Computed values

[HSE] MgNiP in P4/nmm: density of electronic states g(E) within roughly 0.2 eV on either side of the Fermi level = 0.336 states/eV per atom
[r²SCAN] Pd5AlGe in P4/mmm: density of electronic states g(E) within roughly 0.2 eV on either side of the Fermi level = 0.277 states/eV per atom
[LAK] hafnium(IV) telluride in P6_3mc, -1% biaxial strain in the (0001) plane: density of electronic states g(E) within roughly 0.2 eV on either side of the Fermi level = 0.216 states/eV per atom
[HSE] RbMoTeO6 in P312: density of electronic states g(E) within roughly 0.2 eV on either side of the Fermi level = 0.167 states/eV per atom
[HSE] Hf2ZrPb3 in Cmmm: density of electronic states g(E) within roughly 0.2 eV on either side of the Fermi level = 0.299 states/eV per atom, Hill-averaged shear modulus GH = 40.33 GPa, modulus of elasticity (Hill average) = 106.1 GPa, Poisson's ratio (Hill) = 0.316, aggregate compressional wave velocity VP = 3.451 km s⁻¹, speed of sound (shear waves, polycrystal) = 1.791 km s⁻¹
[HSE] TiAl5 in C2/m: density of electronic states g(E) within roughly 0.2 eV on either side of the Fermi level = 0.472 states/eV per atom
[optB88-vdW] VPbO2 in R-3m: density of electronic states g(E) within roughly 0.2 eV on either side of the Fermi level = 0.975 states/eV per atom, ⟨vF⟩ = 2.147 10⁵ m/s, spin polarisation of the electronic states near the Fermi level = 90.76 %, maximum atom-resolved spin moment = 1.674 Bohr magnetons
[HSE] RuSi in Cmcm: density of electronic states g(E) within roughly 0.2 eV on either side of the Fermi level = 0.403 states/eV per atom, ⟨vF⟩ = 5.802 10⁵ m/s